Q: What does r2SCAN give for Sn$_{5}$Ge$_{2}$C$_{3}$ [R3m, No. 160]?
A: The ΔH$_{f}$ is 0.59 eV atom⁻¹.

Task: estimate the r2SCAN result for In$_{6}$PAs$_{2}$Sb$_{3}$ [P1, No. 1].
Answer: ΔH$_{f}$ -0.28 eV atom⁻¹

Task: estimate the r2SCAN result for TiPt$_{3}$ [Pmmn, No. 59].
Answer: ΔH$_{f}$ -0.88 eV atom⁻¹

Task: estimate the r2SCAN result for Mg2Ga [Pnma].
Answer: ΔH$_{f}$ -0.14 eV atom⁻¹
Experiment gives Mg2Ga (P-62c) a formation enthalpy of -35.1 kJ/mol (referred to solid Mg and solid Ga).

Task: estimate the PET-OMat-S (machine-learned potential) result for In$_{2}$BiS [P4/mmm, No. 123].
Answer: ΔH$_{f}$ -0.13 eV atom⁻¹

Task: estimate the r2SCAN result for LaSeBr [Pnma, No. 62].
Answer: ΔH$_{f}$ -2.33 eV atom⁻¹

Q: What does GAM give for SbInF6 [R-3] (remark: doubtful: it relaxed to a cell whose proportions differ from the given one's by over 8%)?
A: The ΔH$_{f}$ is -2.54 eV atom⁻¹.

Q: What does PET-OMat-S (machine-learned potential) give for Fe2Pt3Ni2 [I4mm]?
A: The ΔH$_{f}$ is -0.13 eV atom⁻¹.

Q: What does RPA@PBEsol give for Mn5Co [Pmmm] (remark: doubtful: it includes the strain energy of another functional's geometry)?
A: The ΔH$_{f}$ is 0.14 eV atom⁻¹.

Task: estimate the r2SCAN+D3(BJ) result for C$_{14}$H$_{12}$N$_{2}$S$_{4}$ [P$\bar{1}$, No. 2].
Answer: ΔH$_{f}$ -0.01 eV atom⁻¹

Q: What does r2SCAN give for Ag7Au2 [I4/mmm]?
A: The ΔH$_{f}$ is -0.04 eV atom⁻¹.

Task: estimate the PBEsol result for Mn6ZnGe [P-6m2].
Answer: ΔH$_{f}$ 0.04 eV atom⁻¹